holmium ruthenium silicide (HoRu2Si2) [No. 139], (100) facet, 4.1 Å slab by PBEsol+DMFT => maximum long-time d-shell magnetic moment in the paramagnetic phase 0.138 Bohr magnetons, largest unscreened (instantaneous) d-shell local moment 1.448 Bohr magnetons, m*/m_band 1.140
calcium palladium manganese germanide (CaPdMnGe2) [No. 119], (100) facet, 8.3 Å slab by PBEsol+DMFT => maximum long-time d-shell magnetic moment in the paramagnetic phase 3.625 Bohr magnetons, largest unscreened (instantaneous) d-shell local moment 3.741 Bohr magnetons
Hf8C4N3 [No. 12], Ti_Hf (next to 4 C and 1 N), substitution level 1/16 by PBEsol+DMFT => maximum long-time d-shell magnetic moment in the paramagnetic phase 0.071 Bohr magnetons, largest unscreened (instantaneous) d-shell local moment 1.514 Bohr magnetons
molybdenum vanadium telluride (Mo3VTe8) [No. 25], neutral interstitial vanadium, calculated in a cell of 24 atoms by PBEsol+DMFT => maximum long-time d-shell magnetic moment in the paramagnetic phase 0.695 Bohr magnetons, largest unscreened (instantaneous) d-shell local moment 1.968 Bohr magnetons
intermetallic Co4Pt3(001) surface [No. 139], 12.5 Å slab by PBEsol+DMFT => maximum long-time d-shell magnetic moment in the paramagnetic phase 1.267 Bohr magnetons, largest unscreened (instantaneous) d-shell local moment 1.786 Bohr magnetons, m*/m_band 3.021
tungsten chromium platinum nitride (WCr2PtN) [No. 123] by PBEsol+DMFT => maximum long-time d-shell magnetic moment in the paramagnetic phase 1.405 Bohr magnetons, largest unscreened (instantaneous) d-shell local moment 2.453 Bohr magnetons
hafnium molybdenum silicide (Hf2MoSi2) [No. 127] by PBEsol+DMFT => maximum long-time d-shell magnetic moment in the paramagnetic phase 0.114 Bohr magnetons, largest unscreened (instantaneous) d-shell local moment 1.724 Bohr magnetons, m*/m_band 1.056
ordered Zr0.75Ti0.25Sb0.5As0.5 [No. 156] by PBEsol+DMFT => maximum long-time d-shell magnetic moment in the paramagnetic phase 0.086 Bohr magnetons, largest unscreened (instantaneous) d-shell local moment 1.640 Bohr magnetons
cubic perovskite BaMoO3, Cr_Mo, substitution level 1/8 by PBEsol+DMFT => maximum long-time d-shell magnetic moment in the paramagnetic phase 2.834 Bohr magnetons, largest unscreened (instantaneous) d-shell local moment 2.992 Bohr magnetons
intermetallic Ti2Ta2Co [No. 139], neutral Ta_Co, calculated in a cell of 25 atoms by PBEsol+DMFT => maximum long-time d-shell magnetic moment in the paramagnetic phase 0.166 Bohr magnetons, largest unscreened (instantaneous) d-shell local moment 1.622 Bohr magnetons
intermetallic Fe3Al5(110) surface [No. 123], 4.1 Å slab by PBEsol+DMFT => maximum long-time d-shell magnetic moment in the paramagnetic phase 1.710 Bohr magnetons, largest unscreened (instantaneous) d-shell local moment 2.258 Bohr magnetons, m*/m_band 3.650
AlB2-type MnB2 [P6/mmm], Li substituting for Mn, 1 in 8 by PBEsol+DMFT (remark: not the ground state) => maximum long-time d-shell magnetic moment in the paramagnetic phase 1.903 Bohr magnetons, largest unscreened (instantaneous) d-shell local moment 2.532 Bohr magnetons